ordered RbCl₀.₂₅Br₀.₇₅ (No. 221) (uniaxial [110] strain of -1.2%) was studied in PBEsol+D3(BJ), where its total energy per atom referenced to zero strain equals 0.209 meV per atom and its uniaxial stress σ (positive in tension) equals -0.151 GPa.
Within DFT-r2SCAN, Hf4AlAsN2 (P-6m2) is found to have an atomic volume of 15 Å3/atom.
GaAl₂B₂N₅ (No. 44) was studied in TASK (remark: doubtful), where its directionally averaged hole effective mass (harmonic mean) equals 0.667 m_e.
Within DFT-r2SCAN, CaLaN₄ (No. 5) (at the lattice parameters of SrLaN₄) is found to have an average distance from each atom to its closest neighbor of 1.627 Å and an average Ca-site bond length (10 nearest neighbors) of 2.718 Å.
Within DFT-r2SCAN, ScHfCu₄ (No. 123) is found to have a computed bandgap energy of 0.0 eV.
HgGeSb₂ (No. 166) (at the lattice parameters of InGeSb₂) was studied in optB88-vdW (remark: without LO-TO splitting), where its highest-frequency Γ mode without LO–TO splitting equals 109 1/cm.
CsRbLiInH₆ (No. 156) (ε_biax = +1.6% in the (0001) plane) was studied in DFT-PBEsol, where its frequency of the lowest Γ-point optical mode (negative values denote imaginary frequencies) equals 42.39 1/cm, its mean electronic dielectric constant ε_∞ equals 3.705, its direction-averaged n(0) equals 1.925 and its birefringence (n_e − n_o) equals 0.077.
Within DFT-r2SCAN, alpha-SnS (Pnma) (+2% uniaxial strain along [001], other dimensions held) is found to have an average distance from each atom to its closest neighbor of 2.637 Å, a shortest S–X distance (X in the first shell) of 2.637 Å and a largest S–ligand distance in the first coordination shell of 2.641 Å.
MgGa₂Te₄ (No. 111) was studied in DFT-PBEsol, where its atomic volume equals 31 Å3/atom.
Within r2SCAN+SOC, V₂MnFe (No. 225) (remark: doubtful) is found to have a magnetic moment per atom of 0.3 μB/atom.
AlB₂N₃ (No. 119) (at 12 GPa) was studied in DFT-r2SCAN, where its computed bandgap energy equals 3.8 eV.
PbB₂SeS₃ (No. 5) was studied in DFT-PBEsol, where its atomic volume equals 19 Å3/atom.